Computed values

r2SCAN+U predicts that a (121) slab of TmVO3 [Pnma, no. 62] (outermost layer 2 O, subsurface 2 O and O, from the bulk band edges) (remark: 4f levels left out) has an electron affinity (EA) of 3.34 eV.
r2SCAN+rVV10 gives a (10-11) slab of BaCa2Se3 [P-3m1, no. 164] (outermost layer half a layer of Se, subsurface Ca, Se and Ba, from the bulk band edges) an electron affinity (EA) of 2.87 eV.
HSE06 predicts that a (100) slab of HgZn2S3 [Fdd2, no. 43] (outermost layer S, subsurface HgZn2S, from the bulk band edges) has an electron affinity (EA) of 4.39 eV.
r2SCAN gives the (130) surface of BaCuScSe3 [Cmcm] (ending in Cu over Ba, from the bulk band edges) an electron affinity (EA) of 3.04 eV.
r2SCAN predicts that a (100) slab of SrZnPF [P4/nmm, no. 129] (outermost layer SrZnPF, subsurface SrZnPF, from the bulk band edges) has an electron affinity (EA) of 2.65 eV.
r2SCAN predicts that a (100) slab of BeCdSi2As4 [I-4, no. 82] (outermost layer 2 As, subsurface BeCdSi2, from the bulk band edges) has an electron affinity (EA) of 3.73 eV.
HSE06 gives the (010) surface of La2Cu2O5 [Pbam] (ending in O over La, from the bulk band edges) an electron affinity (EA) of 2.43 eV.
r2SCAN predicts that a (112) slab of Ag2CuPS4 [I-4, no. 82] (outermost layer S, subsurface 2 S, from the bulk band edges) has an electron affinity (EA) of 4.31 eV.
HSE06 predicts that a (010) slab of wolframite-type MgWO4 [P2/c, no. 13] (outermost layer 2 O, subsurface Mg, from the bulk band edges) has an electron affinity (EA) of 3.17 eV.
HSE06 predicts that a (10-11) slab of skutterudite Co2Ge3S3 [R-3, no. 148] (outermost layer Ge2S2, subsurface GeS2, from the bulk band edges) has an electron affinity (EA) of 3.86 eV.
HSE06 gives a (110) slab of Ag5InF8 [C2/m, no. 12] (outermost layer half a layer of Ag, subsurface Ag and F, from the bulk band edges) an electron affinity (EA) of 5.41 eV.
HSE06 gives the (101) surface of Zr2Ni2GaBi [I-42d] (ending in Ni over ZrBi, Ni and ZrGa, from the bulk band edges) an electron affinity (EA) of 3.67 eV.
HSE06 gives a (001) slab of AgInAl4Se8 [C2, no. 5] (outermost layer AlSe, subsurface Se, from the bulk band edges) an electron affinity (EA) of 4.25 eV.
r2SCAN+rVV10 predicts that a (001) slab of Sn(SCN)F [Pnma, no. 62] (outermost layer S, subsurface SnC, from the bulk band edges) has an electron affinity (EA) of 2.94 eV.
r2SCAN predicts that a (110) slab of johachidolite (CaAlB3O7) (outermost layer half a layer of BO, subsurface O, from the bulk band edges) has an electron affinity (EA) of 2.35 eV.
HSE06 gives the (100) surface of BiCuPdS3 [P212121] (ending in Bi over Cu, half a plane of S, Bi, 2 Pd, Cu and 6 S, from the bulk band edges) an electron affinity (EA) of 2.72 eV.